Crystal  Space group  System  Method  Remark  Result  experiment
rhombohedral Co1 Ge8 Ir7  R3  -  GGA-PBEsol  -  energy of formation -0.20 eV/atom  -
trigonal Mg2 Pd4 Sc3 (10-10)  P-3m1  7.9 Å film  HSE  -  calculated band gap 0.00 eV  -
rhombohedral Hg2 S6 Te1 Zn5  R3m  neutral Hg vacancy (site 1 of 2), 42-atom cell  r2SCAN0  doubtful  net spin moment of the cell 0.000 μB  -
orthorhombic Al1 Ga5 Mn6 (0 1 0)  Cmmm  17.1 Å film  HSE  -  calculated band gap 0.00 eV  -
Sb6S4Te5  C2/m  sheet, 2 layers  PET-MAD-S 1.6+D3(BJ) (machine-learned potential)  -  cleavage energy 0.34 J/m2  -
orthorhombic Au2 Zn3 (1 0 0)  Fdd2  4.6 Å film  SG4  -  work function 4.50 eV  -
monoclinic Hf3 O12 Pb4 Ti1  Pm  Al replacing Pb (site 2 of 3), 12.5% Al  DD-PBE0  -  calculated widest gap near the Fermi level 2.318 eV; calculated gap between filled and empty levels 1.682 eV; net spin moment of the cell 1 μB; largest spin moment on one atom 0.715 μB  -
tetragonal Au1 In1 Mg2  P4/mmm  Ca replacing Mg, 1 in 16  r2SCAN+SOC  -  substitution energy -0.48 eV  -
triclinic S1 Se7 Sn3 Zr1  P1  -  evGW0@r2SCAN  -  calculated widest gap near the Fermi level 0.503 eV; calculated gap between filled and empty levels 0.503 eV  -
monoclinic Bi3 Ga2 Sb1 Te9  Cm  2D sheet, 2 layers  rVV10  -  electron affinity 4.97 eV  -
monoclinic Cs4 Li1 Ni5 S8  Pm  close pair  GGA-PBEsol  -  net spin moment of the cell 1.954 μB; largest spin moment on one atom 0.464 μB; interaction energy of the pair (negative for attraction) 0.669 eV  -
VTe4  P4/mcc  (100) surface, 19.1 Å film  HSE  -  work function 4.82 eV  -
orthorhombic Ir1 P1 Te1  Pmn21  -  r²SCAN  -  mean electron mass 0.46 m_e  -
orthorhombic Al1 Ir2 Mo12 Pt1  Pmm2  -  r²SCAN  -  lattice constant a 4.959 Å; lattice constant b 4.967 Å; lattice constant c 9.952 Å  -
monoclinic Hf1 N4 Ti3  C2/m  Zr replacing Ti (site 2 of 3), 1 in 18  GGA-PBEsol  -  density of states within about 0.4 eV of the Fermi level 0.398 states/eV per atom  -
tetragonal nickel disilicide (NiSi2)  I4/mmm  Al replacing Ni, under -0.75% of biaxial strain in the (001) plane, 1 in 8  GGA-PBEsol  -  substitution energy 3.11 eV  -
LaN2  Fm-3m  (110) surface, 4.1 Å film  HSE  doubtful: it includes the strain energy of another functional's geometry  surface energy -2.60 J/m2  -
tetragonal At1 F1 Ra1  P4/nmm  -  GGA-PBEsol  without LO-TO splitting  top optical phonon 224 cm-1  -
tetragonal Pt14 V1 Zn1  P4/mmm  neutral interstitial O atom, 32-atom cell  HSE  -  density of states within about 0.4 eV of the Fermi level 0.698 states/eV per atom  -
tetragonal Cl4 H1 Na5  I4/mmm  neutral interstitial F atom, 30-atom cell, from the pure elements  N12  doubtful: it includes the strain energy of another functional's geometry  defect formation energy -0.82 eV  -
cubic In1 Mg1 Ni1 Rh1  F-43m  -  GGA-PBEsol  -  density of states within about 0.2 eV of the Fermi level 0.555 states/eV per atom; mean Fermi velocity 4.524 10⁵ m/s  -
Ca2Al2O5  Ima2  Mo substituting for Al (6-fold site), 1 in 8  HSE  -  lattice constant a 14.25 Å; lattice constant b 5.550 Å; lattice constant c 5.301 Å; mean distance from the doped site to its 6 nearest neighbours 2.084 Å; change in volume per atom 3.221 %  -
delta′-NbN  P63/mmc  Cu substituting for Nb, 1 in 18  HSE03  -  density of states within about 0.4 eV of the Fermi level 0.192 states/eV per atom  -
rhombohedral Ca1 P2 Zr1 (11-20)  R3m  7.6 Å film  r2SCAN+SOC  doubtful: it includes the strain energy of another functional's geometry  surface energy 1.11 J/m2  -
Hf4C3N  -  (110) film, about 11 Å thick ({100} on the underlying cubic axes), with Si for the outermost C  HSEsol  -  work function 4.48 eV  -
tetragonal La2 Nb1 O5  I4/m  neutral interstitial F atom, 32-atom cell  HSE  -  calculated gap between filled and empty levels 0.000 eV  -
monoclinic Ga1 In5 P1 Sb5  Cm  Ge replacing In (site 1 of 5), 1 in 15  HSE  -  calculated gap between filled and empty levels 0.000 eV  -
tetragonal Ge1 Si1 (0 0 1)  P4122  9.7 Å film, hydrogen-capped  HISS  -  calculated band gap 2.17 eV  Si0.5Ge0.5 (alloy, amorphous): optical gap = 1.45 eV (film, hydrogenated a-Si,Ge:H, about 50 at.% Ge, glow discharge, Tauc plot)
orthorhombic lead(IV) sulfide (PbS2)  Pnnm  (0 0 1) surface plane, 10.9 Å film  WC  -  electron affinity 3.88 eV  -
cubic Au1 Ge1 La1 Sr1 (1 1 0)  F-43m  5.3 Å film  WC  -  ionization energy 2.45 eV  -
VCrPd6  P4/mmm  neutral C interstitial, 32-atom cell  GGA-PBEsol  -  largest shift of a host atom 0.094 Å  -
hexagonal Ag1 Hf1 Zn1 (10-10)  P-62m  13.4 Å film  BEEF-vdW  -  density of states within about 0.2 eV of the Fermi level 0.776 states/eV per atom  -